At the DFT (r2SCAN) level, Sc3Cu4Ge2Si2 (Immm) shows an orbital-resolved DOS at EF for Sc 3d (eV⁻¹ per Sc atom) of 0.32, an orbital-resolved DOS at EF for Cu 3d (eV⁻¹ per Cu atom) of 0.069, an orbital-resolved DOS at EF for Ge 4s (eV⁻¹ per Ge atom) of 0.004, an orbital-resolved DOS at EF for Ge 4p (eV⁻¹ per Ge atom) of 0.074 and an orbital-resolved DOS at EF for Si 3p (eV⁻¹ per Si atom) of 0.20.
At the DFT (r2SCAN) level, MnFeIrGa (F-43m, #216) shows an orbital-resolved DOS at EF for Mn 3d (eV⁻¹ per Mn atom) of 0.32, an orbital-resolved DOS at EF for Fe 3d (eV⁻¹ per Fe atom) of 0.71, an orbital-resolved DOS at EF for Ir 5d (eV⁻¹ per Ir atom) of 0.39, an orbital-resolved DOS at EF for Ga 4s (eV⁻¹ per Ga atom) of 0.032 and an orbital-resolved DOS at EF for Ga 4p (eV⁻¹ per Ga atom) of 0.23.
According to DFT (r2SCAN), ScFe4B (P6/mmm, #191) has an orbital-resolved DOS at EF for Sc 3d (eV⁻¹ per Sc atom) of 0.29, an orbital-resolved DOS at EF for Fe 3d (eV⁻¹ per Fe atom) of 0.36 and an orbital-resolved DOS at EF for B 2p (eV⁻¹ per B atom) of 0.19.
At the r²SCAN+rVV10 level, La4AsTeSe2 (P2/m) shows an orbital-resolved DOS at EF for La 5d (eV⁻¹ per La atom) of 0.67, an orbital-resolved DOS at EF for La 4f (eV⁻¹ per La atom) of 0.14, an orbital-resolved DOS at EF for As 4s (eV⁻¹ per As atom) of 0.002, an orbital-resolved DOS at EF for As 4p (eV⁻¹ per As atom) of 0.069, an orbital-resolved DOS at EF for Te 5s (eV⁻¹ per Te atom) of 0.001 and an orbital-resolved DOS at EF for Te 5p (eV⁻¹ per Te atom) of 0.068.
At the DFT (r2SCAN) level, Pd6CuGa5 (P2/m, #10) shows an orbital-resolved DOS at EF for Pd 4d (eV⁻¹ per Pd atom) of 0.26, an orbital-resolved DOS at EF for Cu 3d (eV⁻¹ per Cu atom) of 0.12, an orbital-resolved DOS at EF for Ga 4s (eV⁻¹ per Ga atom) of 0.093 and an orbital-resolved DOS at EF for Ga 4p (eV⁻¹ per Ga atom) of 0.33.
According to DFT (r2SCAN), Cr5Ir6Al (Immm) has an orbital-resolved DOS at EF for Cr 3d (eV⁻¹ per Cr atom) of 0.76, an orbital-resolved DOS at EF for Ir 5d (eV⁻¹ per Ir atom) of 0.53 and an orbital-resolved DOS at EF for Al 3p (eV⁻¹ per Al atom) of 0.21.
According to DFT (r2SCAN), Co2Ni4Rh3 (P-1, #2) has an orbital-resolved DOS at EF for Co 3d (eV⁻¹ per Co atom) of 0.93, an orbital-resolved DOS at EF for Ni 3d (eV⁻¹ per Ni atom) of 0.97 and an orbital-resolved DOS at EF for Rh 4d (eV⁻¹ per Rh atom) of 0.55.
At the DFT (r2SCAN) level, TiNbVMo (F-43m, #216) shows an orbital-resolved DOS at EF for Ti 3d (eV⁻¹ per Ti atom) of 0.68, an orbital-resolved DOS at EF for Nb 4d (eV⁻¹ per Nb atom) of 0.59, an orbital-resolved DOS at EF for V 3d (eV⁻¹ per V atom) of 0.79 and an orbital-resolved DOS at EF for Mo 4d (eV⁻¹ per Mo atom) of 0.64.
At the DFT (r2SCAN) level, Y2Ni4GeP3 (P4mm, #99) shows an orbital-resolved DOS at EF for Y 4d (eV⁻¹ per Y atom) of 0.37, an orbital-resolved DOS at EF for Ni 3d (eV⁻¹ per Ni atom) of 0.42, an orbital-resolved DOS at EF for Ge 4s (eV⁻¹ per Ge atom) of 0.027, an orbital-resolved DOS at EF for Ge 4p (eV⁻¹ per Ge atom) of 0.26 and an orbital-resolved DOS at EF for P 3p (eV⁻¹ per P atom) of 0.18.
At the DFT (r2SCAN) level, BaAu6Al2Sn2 (P-1, #2) shows an orbital-resolved DOS at EF for Ba 5d (eV⁻¹ per Ba atom) of 0.42, an orbital-resolved DOS at EF for Au 5d (eV⁻¹ per Au atom) of 0.068, an orbital-resolved DOS at EF for Al 3p (eV⁻¹ per Al atom) of 0.42, an orbital-resolved DOS at EF for Sn 5s (eV⁻¹ per Sn atom) of 0.063 and an orbital-resolved DOS at EF for Sn 5p (eV⁻¹ per Sn atom) of 0.44.
At the DFT (r2SCAN) level, SnBF4 (P21/c, #14) shows an orbital-resolved DOS at EF for Sn 5s (eV⁻¹ per Sn atom) of 0.002, an orbital-resolved DOS at EF for Sn 5p (eV⁻¹ per Sn atom) of 0.055, an orbital-resolved DOS at EF for B 2p (eV⁻¹ per B atom) of 0.00 and an orbital-resolved DOS at EF for F 2p (eV⁻¹ per F atom) of 0.001.
At the r²SCAN+rVV10 level, Sr2Ca3Sb3 (P63/mcm, #193) shows an orbital-resolved DOS at EF for Sr 4d (eV⁻¹ per Sr atom) of 0.066, an orbital-resolved DOS at EF for Ca 3d (eV⁻¹ per Ca atom) of 0.15, an orbital-resolved DOS at EF for Sb 5s (eV⁻¹ per Sb atom) of 0.006 and an orbital-resolved DOS at EF for Sb 5p (eV⁻¹ per Sb atom) of 0.022.
At the DFT (r2SCAN) level, La2Ni4CuB4 (C2/m, #12) shows an orbital-resolved DOS at EF for La 5d (eV⁻¹ per La atom) of 0.54, an orbital-resolved DOS at EF for La 4f (eV⁻¹ per La atom) of 0.067, an orbital-resolved DOS at EF for Ni 3d (eV⁻¹ per Ni atom) of 0.53, an orbital-resolved DOS at EF for Cu 3d (eV⁻¹ per Cu atom) of 0.063 and an orbital-resolved DOS at EF for B 2p (eV⁻¹ per B atom) of 0.23.
At the DFT (r2SCAN) level, BiSc6Se2S3 (C2/m, #12) shows an orbital-resolved DOS at EF for Bi 6s (eV⁻¹ per Bi atom) of 0.004, an orbital-resolved DOS at EF for Bi 6p (eV⁻¹ per Bi atom) of 0.13, an orbital-resolved DOS at EF for Sc 3d (eV⁻¹ per Sc atom) of 0.72, an orbital-resolved DOS at EF for Se 4p (eV⁻¹ per Se atom) of 0.055 and an orbital-resolved DOS at EF for S 3p (eV⁻¹ per S atom) of 0.034.
According to DFT (r2SCAN), Zr4NiRu (I422, #97) has an orbital-resolved DOS at EF for Zr 4d (eV⁻¹ per Zr atom) of 1.37, an orbital-resolved DOS at EF for Ni 3d (eV⁻¹ per Ni atom) of 0.63 and an orbital-resolved DOS at EF for Ru 4d (eV⁻¹ per Ru atom) of 0.70.
At the DFT (r2SCAN) level, Ag8Ga6Sn (R-3, #148) shows an orbital-resolved DOS at EF for Ag 4d (eV⁻¹ per Ag atom) of 0.054, an orbital-resolved DOS at EF for Ga 4s (eV⁻¹ per Ga atom) of 0.096, an orbital-resolved DOS at EF for Ga 4p (eV⁻¹ per Ga atom) of 0.40, an orbital-resolved DOS at EF for Sn 5s (eV⁻¹ per Sn atom) of 0.093 and an orbital-resolved DOS at EF for Sn 5p (eV⁻¹ per Sn atom) of 0.41.